DFT results

Si2N2O (Cmc21) (sinoite structure, axes c < b < a, in tension along [001], other stresses relaxed) was studied in r2SCAN, where its d_min(Si–N) at peak stress (neighbor pairs of the unstrained lattice) equals 1.75 Å, its length of the longest original Si–N bond at the stress maximum equals 2.01 Å, its d_min(Si–O) at peak stress (neighbor pairs of the unstrained lattice) equals 1.62 Å and its length of the longest original Si–O bond at the stress maximum equals 1.62 Å. Within DD-PBE0, interstitial O in amorphous In-Ga-Zn-O with an In:Ga:Zn atomic ratio of 2:1:1 (site where the 0 charge state forms a peroxide anion, one O coordinated to three In at 2.25, 2.27 and 2.28 Å, the other to two In at 2.15 and 2.59 Å) (remark: a learned potential made the glass; not checked against measurements, and a related check on crystals missed; a single hole may be bound too weakly; one site in one model; a lower form of another sort isn't counted) is found to have a defect correlation energy U_eff of -0.51 eV. A H interstitial (H(i)) in zinc-blende GaP (M_tot = 0 μ_B at q = +1, M_tot = 1 μ_B at q = 0, metastable state at q = +1) was studied in DD-r2SCAN (remark: one charge is never the lowest (negative U); such values missed their lab check), where its lattice relaxation energy in charge state +1, starting from the relaxed structure of charge state 0 equals 0.38 eV, its Huang–Rhys factor for lattice relaxation after the charge-state change 0 → +1, evaluated in charge state +1 equals 23, its ħΩ (charge +1, +1/0 configuration coordinate) equals 16 meV, its lattice relaxation energy in charge state 0, starting from the relaxed structure of charge state +1 equals 0.41 eV, its Huang–Rhys factor for lattice relaxation after the charge-state change +1 → 0, evaluated in charge state 0 equals 22 and its ħΩ (charge 0, +1/0 configuration coordinate) equals 18 meV. an Ni atom dissolved interstitially in amorphous La2Hf2O7 (average of the lowest-energy sites of the cells) was studied in HSE06 on r2SCAN geometries (remark: not checked against measurements; a learned potential made the glass), where its transition level ε(+2/+3) measured from the VBM equals 0.97 eV, its transition level ε(+1/+2) measured from the VBM equals 2.72 eV and its transition level ε(0/+1) measured from the VBM equals 3.73 eV. Within PBEsol + harmonic transition-state theory on rescaled r2SCAN geometries and vibrations, interstitial O (O(i)) diffusion in CW (P-6m2) (along the fastest axis, almost isotropic, O2 pressure of 1 bar, dilute-solution approximation, compound formation neglected) (remark: not checked against measurements; a lower path may have been missed) is found to have a log10 permeability in atoms/(m·s) at 100 °C of -48.3, a log10 permeability in atoms/(m·s) at 400 °C of -18.7 and a log10 permeability in atoms/(m·s) at 800 °C of -4.9. A surface In atom (bonded to 5 O, and to F of the adsorbate; 1.2 Å below the adsorbate-free surface's top heavy atom; one of 2 alike) beside reacted WF6 (split into F5W (on In and O) and F (on In)) on bare (111) slab of bixbyite-phase In2O3 (surface coverage 0.56 nm⁻²) was studied in PBEsol ΔSCF on r2SCAN+rVV10 geometries (remark: its lab check passed, but had no case like this; its calibration, in a metal, may not carry over; other products may be lower), where its In 3d5/2 binding energy (referenced to the vacuum level of the adsorbate-free surface, calibrated to one measured line) equals 449.51 eV. a cluster of 4 molybdenum atoms on an octahedrally coordinated (1T) SnS2 monolayer (best structure from the search, no reaction with the substrate) was studied in PBEsol (remark: the same calculation in r2SCAN+rVV10 missed its lab check; rests on an intact structure that is metastable against reacting with the surface; a cluster reacted with the surface in this method; the flat form isn't level), where its energy gain per atom on clustering of isolated adatoms (positive if clustering is favorable) equals -0.45 eV. Within r2SCAN, a Ga atom (bonded to 4 O; to 5 O without the defect; 3.70 Å from the defect) at interstitial H (charge -1; as a hydroxyl; nearest metals Ga at 2.3 Å, Ga at 2.6 Å, Ga at 2.7 Å, Zn at 3.0 Å and Ga at 3.2 Å) in a-GaZnO (Ga:Zn = 5:1) (remark: such values missed their lab check; a learned potential made the glass; metals trap two of the electrons; includes a lasting rearrangement of the glass) is found to have a ⁷¹Ga quadrupole coupling constant (C_Q) of -19.7 MHz and a η (EFG) of 0.79. An O atom (neighbours Zn at 2.00 Å (which has 4 O), In at 2.11 Å (5 O), In at 2.17 Å (5 O), In at 2.26 Å (4 O); 2.55 Å from the defect) at an O vacancy with one H 2.4 Å away (charge 0; as H on metal; the missing O was bonded to 2 In and 2 Zn; the metals nearest to the vacant site are In at 1.8 Å, In at 2.0 Å, In at 2.5 Å, Zn at 2.5 Å and Zn at 2.8 Å) in amorphous InGaZnO_x (In/Ga/Zn molar ratio 5/1/6) was studied in r2SCAN (remark: a learned potential made the glass; it may ionize in a larger cell; this form is never the stable one in HSE06), where its spin-up minus spin-down s-electron count in the atomic PAW sphere equals 0.004 electrons and its p component of the local spin magnetization in the PAW sphere equals 0.043 electrons. Within RPBE//rev-vdW-DF2, the surface reaction CH3CH2I_ads → C2H5_ads + I_ads on Ru(0001) with 9.8 × 10¹⁴ cm⁻² of preadsorbed O (A = 1.02 nm²) (remark: a structure isn't fully relaxed) is found to have a forward activation barrier from the adsorbed reactant of 0.75 eV and a transition-state destabilisation relative to the clean surface, both energies referenced to the gas (positive = less stable) of 0.91 eV. Interstitial S (S(i)) diffusion in rutile O2Sn (path: the lowest for long-range travel along one line, charge +2) was studied in PBEsol (remark: a rival form or path lies close; not checked against measurements), where its ΔVm (> 0 if the migration barrier rises under compression) equals -3.3 Å³, its strain derivative of the migration barrier for biaxial strain in the (001) plane (tensile positive) equals -19 meV/%, its minimum strain derivative of the migration barrier over orientations, uniaxial stress along [100] (tensile strain positive) equals -50 meV/% and its highest change in migration barrier per unit tensile strain over all orientations, uniaxial stress along [100] equals 43 meV/%. Within r2SCAN+rVV10, a zero-bias (short-circuit) capacitor with Ir(110) contacts on both faces of a P42/nmc Hf0.5Zr0.5O2(100) layer (8 cation planes thick, ordered alloy, clamped to the polar phase's lattice, pseudocubic indices, fourfold axis in the plane along the polar phase's long axis, fcc Ir strained to fit the film, abrupt single-domain model, at the wider of its two interfaces) (remark: not checked against measurements; the film reconstructed here) is found to have a number of contacts per unit area between film O and electrode Ir atoms of 7.6 per nm², a minimum distance between O in the film and Ir in the electrode of 2.00 Å, a mean separation of film O and electrode Ir atoms in contact across the interface of 2.03 Å, a number of contacts per unit area between film Zr and electrode Ir atoms of 7.6 per nm², a minimum distance between Zr in the film and Ir in the electrode of 2.75 Å and a mean separation of film Zr and electrode Ir atoms in contact across the interface of 3.13 Å. The N–N complex (N(O)–N(O)) in O4SiZr (I4_1/amd) (charge +1, spin 1/2, about C1 symmetry, nucleus: O with 1 Si at 1.62 Å and 2 Zr at 2.09 to 2.42 Å, 2.64 Å from the atom with the most spin) was studied in r2SCAN on HSE06 geometries (remark: a lower, rearranged state exists), where its quadrupolar coupling constant χ of oxygen-17 equals -2.91 MHz and its N↑ − N↓ in the atom's Voronoi cell equals 0.030 electrons. the gas-phase ion-pair formation e⁻ + NbCl4(OiPr) → NbCl3(OiPr)⁺ + Cl⁻ + e⁻ was studied in PBE0-D3(BJ)//ωB97X-D3(BJ) (remark: not checked against measurements), where its thermochemical threshold Eth(0 K) equals 6.50 eV. Within HSE06, the Al–Ga complex (Al(Hf)–Ga(Hf)) in HfO4Zr (Pc) (polar orthorhombic phase, Hf and Zr in alternate (001) planes, charge -1, spin 1/2, about C1 symmetry, nucleus: Zr with 7 O at 2.02 to 2.31 Å, 2.22 Å from the atom with the most spin) (remark: this charge is never the stable one; the sign means little, as η is near 1) is found to have a quadrupole interaction constant eQV_zz/h for zirconium-91 of -33.9 MHz and a quadrupole asymmetry parameter of 0.90. Within r2SCAN on r2SCAN+rVV10 geometries, a Cl atom (bonded to Zr of the surface; accepting 2 H bonds from O) of reacted SOCl2 (split into OS (on O and Zr), HCl (with H from the slab, on Zr) and Cl (on Zr)) on monoclinic ZrO2(-111) hydroxylated to 4.5 bridged OH groups/nm² (surface coverage 0.75 nm⁻²) (remark: other products may be lower) is found to have a ground-state Bader charge of Cl of -0.73 e, a final-state partial charge on Cl from Bader analysis, including the charge of the core hole of 0.02 e and a change in adsorbate Bader electron population from the ground state to the core-hole state (overestimates electron transfer) of 0.23. Within r2SCAN, GeTe (R3m) (polar rhombohedral structure, in compression along [10-10], other stresses relaxed) (remark: past the first instability in r2SCAN) is found to have a lowest vibrational frequency of a small supercell strained 10% in compression (rigid translations removed, imaginary shown as negative) of -0.96 THz, a lowest vibrational frequency of a small supercell strained 16% in compression (rigid translations removed, imaginary shown as negative) of -1.34 THz and a lowest vibrational frequency of a small supercell strained 21% in compression (rigid translations removed, imaginary shown as negative) of -1.59 THz. Within HSE06, hydrogen interstitial close to the amorphous ZrO2/amorphous Al2O3 interface (on the a-ZrO2 side, 4.2 Å from interface 2, bonds: 1 O at charge +1, 2 Zr at charge -2, Fermi level at the valence band maximum of a-ZrO2, chemical potential from H2 molecules) (remark: one site in one model; not checked against measurements) is found to have a formation energy of the +1 charge state of -3.01 eV, a formation energy of the -1 charge state of 4.15 eV and a formation energy of the -2 charge state of 8.98 eV. W on Hf's site next to a vacancy of O in monoclinic HfO2 (P21/c) (charge +2, spin 1, on the O site with 3 Hf at a mean 2.08 Å, about C1 symmetry, nucleus: Hf with 7 O at 2.04 to 2.23 Å, 3.37 Å from the atom with the most spin) was studied in HSE06 (remark: hardly checked against measurements for such a metal; the isotropic part lacks core polarization), where its ¹⁷⁷Hf isotropic hyperfine parameter a_iso equals 13.4 MHz and its ¹⁷⁷Hf anisotropic hyperfine parameter b (A∥ = a + 2b) equals 0.45 MHz. Within r2SCAN, polar orthorhombic Hf0.5Zr0.5O2 (space group Pca2_1) with 6.25% of the cations replaced by Al and 6.25% by Ta ((001) film with εxx = εyy = -2% in the film plane, one Hf14Zr14Al2Ta2O64 SQS supercell, all polar units switched together via the tetragonal phase) (remark: the same calculation in r2SCAN+rVV10 missed its lab check; the tetragonal structure is distorted; real films switch at far lower fields) is found to have an ideal coercive field from the steepest point of the switching energy profile, forward of 15.2 MV/cm and an intrinsic coercive field from max. dE/dP along the path, backward switching of 18.1 MV/cm. F on O's site next to N on O's site in rutile GeO2 (P42/mnm) (charge +1, spin 1/2, about C2v symmetry, nucleus: O with 3 Ge at 1.81 to 1.91 Å, 2.94 Å from the atom with the most spin, mean of 2 alike) was studied in DD-PBE0 on HSE06 geometries, where its isotropic hyperfine interaction with the oxygen-17 nucleus equals 1.61 MHz, its anisotropic part b of the ¹⁷O hyperfine interaction (A∥ = a_iso + 2b) equals -0.18 MHz, its quadrupolar coupling constant χ of oxygen-17 equals 7.74 MHz and its N↑ − N↓ in the atom's Voronoi cell equals -0.003 electrons. an Ti atom dissolved interstitially in amorphous Si2N2O (q = +1, EF = Eg/2 above the VBM, average of the lowest-energy sites of all cells) was studied in PBEsol on r2SCAN geometries (remark: not checked against measurements; a learned potential made the glass; the guest binds to a flaw of the glass in some cells; the glass settled further in some cells), where its E_sol vs. bulk Ti equals -0.36 eV and its incorporation energy relative to an isolated Ti atom equals -6.18 eV. Within ωB97M-V with measured sublimation enthalpies, the reaction 1/3 [CuCl]3(g) + 1/2 H2O(g) → Cu(s) + 1/4 O2(g) + HCl(g) (remark: this method missed its lab check) is found to have a ΔH_rxn(298 K) of 1.18 eV. The band of the bend of OH bonded to two Al (the highest in wavenumber of 3 such; 2 modes per cell) at the reacting site after the step Ru(dmbd)(CO)3 → Ru(dmbd)(CO)2* + CO (dmbd = 2,3-dimethylbutadiene) on hydroxyl-covered (0001) face of alpha-Al2O3 with 15.3 bridged OH groups/nm² (simulation cell of 1.4 nm²) was studied in rev-vdW-DF2 (remark: not checked against measurements; the product may have lower forms), where its IR intensity per cell with the field normal to the surface equals 5.0 km/mol.